r2SCAN+D3(BJ) predicts that Si2H8N2 (P21/c) (at 2 GPa) has a volume per atom of 9 Å3/atom. r²SCAN predicts that BiSbCrO5 (P-1, No. 2) has a max. atomic spin moment ms of 2.850 Bohr magnetons. LDA predicts that K4NaLiB2P4 (Cm, No. 8) (at 2 GPa) has a hole eff. mass (directional harmonic avg.) of 0.934 mₑ. r²SCAN gives Ca3HfSnO7 (I4mm, No. 107) a mass density of 5.376 g cm⁻³, an average nearest-neighbor distance of 2.115 angstrom, an a of 4.047 angstrom, a c lattice constant of 19.97 angstrom and an average Sn-site bond length (6 nearest neighbors) of 2.023 angstrom. r2SCAN+D3(BJ) predicts that HCl3 (P21/m, No. 11) has a volume per atom of 23 Å3/atom. r²SCAN predicts that Mo2P (I4/mcm, No. 140) has a volume per atom of 14 Å3/atom. CHGNet 0.3.0 (machine-learned potential) predicts that CrVF6 (R-3, No. 148) has a volume per atom of 13 Å3/atom. HSE12 predicts that MnTiSb2 (P-3m1, No. 164) (remark: without LO-TO splitting) has a top zone-centre optical mode of 266 1/cm.